* HfTi₂NiSi₄ in Pm, +1.5% (100) biaxial strain: PBEsol average volume per atom 15.0 Å3/atom
* 2H-SnS2 in P-3m1: PBE+D3(BJ) average volume per atom 22.6 Å3/atom